formula & space group & functional & nearest neighbours (Ca–S) [Å] & nearest neighbours (Pu–S) [Å] \\
\hline
tetragonal Ca$_3$PuS$_4$ & P4/mmm, no. 123 & DFT (r2SCAN) & 2.84 & 2.84 \\